Task: estimate the transition-state theory on optB88-vdW//r2SCAN+rVV10 (no better than guessing on published processes) result for the initial uptake of bis(cyclopentadienyl)ruthenium after the inhibitor trimethoxy(propyl)silane (100 Pa; a layer with a one-molecule gap in each cell wherever it stays) on bare TiN(100) vs. amorphous SiO2 (4.1 OH nm⁻²) (10 Pa precursor partial pressure) (remark: r2SCAN+rVV10 missed its lab check on sticking probabilities; first steps on ideal surfaces, not a film's selectivity; one patch of a glass that a learned potential made; the slab has a lower form; this approach missed its lab check on selectivity; uptake on TiN(100) may be too high).
Answer: decimal log of the ratio of uptake rates on TiN(100) and on SiO2 at 150 °C 14.0